Computed values

We ran HSE06@PBE on a sheet of 1T-SnSe2 [P-3m1] (3 layers) and found that its computed minimum direct band gap is 1.522 eV. As measured, bulk SnSe2 (CdI2 type (C6), P-3m1) has a smallest direct gap of 1.62 eV (direct transition, optical absorption).